Relaxed structures from a DFT study of the reaction Ir(cod)(Cp)* → Ir(cod)* + (Cp)* on Ir(111) precovered with 5.6 NH per nm²

They can include metastable forms and reference structures, such as a clean host or a free molecule. Learned potentials proposed many of the starting structures, and made any amorphous part.

A slab (H9Ir150N9), relaxed in rev-vdW-DF2 with the first 100 atoms held:
168
Lattice="13.643 0 0 -6.8215 11.8152 0 0 0 32.5" pbc="T T F"
Ir 1.364 0.788 6
Ir 4.093 0.788 6
Ir 6.821 0.788 6
Ir 9.55 0.788 6
Ir 12.279 0.788 6
Ir 0 3.151 6
Ir 2.729 3.151 6
Ir 5.457 3.151 6
Ir 8.186 3.151 6
Ir 10.914 3.151 6
Ir -1.364 5.514 6
Ir 1.364 5.514 6
Ir 4.093 5.514 6
Ir 6.822 5.514 6
Ir 9.55 5.514 6
Ir -2.729 7.877 6
Ir 0 7.877 6
Ir 2.729 7.877 6
Ir 5.457 7.877 6
Ir 8.186 7.877 6
Ir -4.093 10.24 6
Ir -1.364 10.24 6
Ir 1.364 10.24 6
Ir 4.093 10.24 6
Ir 6.822 10.24 6
Ir 0 0 8.228
Ir 2.729 0 8.228
Ir 5.457 0 8.228
Ir 8.186 0 8.228
Ir 10.914 0 8.228
Ir -1.364 2.363 8.228
Ir 1.364 2.363 8.228
Ir 4.093 2.363 8.228
Ir 6.822 2.363 8.228
Ir 9.55 2.363 8.228
Ir -2.729 4.726 8.228
Ir 0 4.726 8.228
Ir 2.729 4.726 8.228
Ir 5.457 4.726 8.228
Ir 8.186 4.726 8.228
Ir -4.093 7.089 8.228
Ir -1.364 7.089 8.228
Ir 1.364 7.089 8.228
Ir 4.093 7.089 8.228
Ir 6.821 7.089 8.228
Ir -5.457 9.452 8.228
Ir -2.729 9.452 8.228
Ir 0 9.452 8.228
Ir 2.729 9.452 8.228
Ir 5.457 9.452 8.228
Ir 0 1.575 10.456
Ir 2.729 1.575 10.456
Ir 5.457 1.575 10.456
Ir 8.186 1.575 10.456
Ir 10.914 1.575 10.456
Ir -1.364 3.938 10.456
Ir 1.364 3.938 10.456
Ir 4.093 3.938 10.456
Ir 6.822 3.938 10.456
Ir 9.55 3.938 10.456
Ir -2.729 6.301 10.456
Ir 0 6.301 10.456
Ir 2.729 6.301 10.456
Ir 5.457 6.301 10.456
Ir 8.186 6.301 10.456
Ir -4.093 8.665 10.456
Ir -1.364 8.665 10.456
Ir 1.364 8.665 10.456
Ir 4.093 8.665 10.456
Ir 6.821 8.665 10.456
Ir -5.457 11.027 10.456
Ir -2.729 11.027 10.456
Ir 0 11.027 10.456
Ir 2.729 11.027 10.456
Ir 5.457 11.027 10.456
Ir 1.364 0.788 12.684
Ir 4.093 0.788 12.684
Ir 6.821 0.788 12.684
Ir 9.55 0.788 12.684
Ir 12.279 0.788 12.684
Ir 0 3.151 12.684
Ir 2.729 3.151 12.684
Ir 5.457 3.151 12.684
Ir 8.186 3.151 12.684
Ir 10.914 3.151 12.684
Ir -1.364 5.514 12.684
Ir 1.364 5.514 12.684
Ir 4.093 5.514 12.684
Ir 6.822 5.514 12.684
Ir 9.55 5.514 12.684
Ir -2.729 7.877 12.684
Ir 0 7.877 12.684
Ir 2.729 7.877 12.684
Ir 5.457 7.877 12.684
Ir 8.186 7.877 12.684
Ir -4.093 10.24 12.684
Ir -1.364 10.24 12.684
Ir 1.364 10.24 12.684
Ir 4.093 10.24 12.684
Ir 6.822 10.24 12.684
Ir 0.002 0.001 14.895
Ir 2.727 0.005 14.902
Ir 8.194 0.011 14.915
Ir 10.907 0.002 14.915
Ir -1.366 2.371 14.918
Ir 1.355 2.371 14.931
Ir 4.089 2.371 14.889
Ir 6.829 2.372 14.906
Ir 9.559 2.359 14.874
Ir 0.004 4.717 14.903
Ir 2.731 4.73 14.88
Ir 5.452 4.734 14.919
Ir 8.189 4.731 14.904
Ir 10.906 4.723 14.904
Ir -4.093 7.088 14.894
Ir -1.363 7.081 14.917
Ir 1.358 7.091 14.917
Ir 4.096 7.088 14.944
Ir 6.823 7.093 14.889
Ir -2.738 9.449 14.893
Ir 0.005 9.449 14.899
Ir 2.734 9.446 14.873
Ir 8.178 9.444 14.913
Ir 5.452 9.455 14.924
Ir -1.374 11.813 14.879
Ir 5.486 1.539 17.061
Ir -0.005 1.567 17.131
Ir 2.727 1.565 17.122
Ir 8.144 1.56 17.145
Ir 6.769 3.911 17.116
Ir 9.535 3.909 17.114
Ir -1.365 3.954 17.138
Ir 2.711 6.288 17.115
Ir -1.334 8.693 17.08
Ir 1.32 8.69 17.133
Ir 6.808 8.685 17.14
Ir -5.441 11.016 17.136
Ir -0.064 11.045 17.058
Ir 2.69 11.003 17.116
Ir 5.492 11.058 17.123
Ir 10.902 1.574 17.248
Ir 4.106 3.903 17.156
Ir -2.785 6.339 17.15
Ir 8.258 6.303 17.178
Ir -4.106 8.614 17.16
Ir 4.061 8.68 17.215
Ir -2.704 11.06 17.161
Ir 1.328 3.872 17.309
Ir 5.39 6.257 17.286
Ir -0.024 6.369 17.261
N 9.462 2.385 18.433
N -1.472 5.517 18.416
N 6.894 5.456 18.4
N 1.398 5.557 18.447
N 5.472 7.925 18.443
N 2.637 9.478 18.437
N -4.072 10.224 18.388
N 12.326 0.766 18.453
N 2.81 3.069 18.451
H 6.91 5.429 19.424
H -1.472 5.52 19.44
H -4.074 10.24 19.411
H 12.348 0.749 19.477
H 9.428 2.385 19.456
H 2.832 3.041 19.474
H 1.412 5.576 19.471
H 5.471 7.946 19.468
H 2.613 9.488 19.462
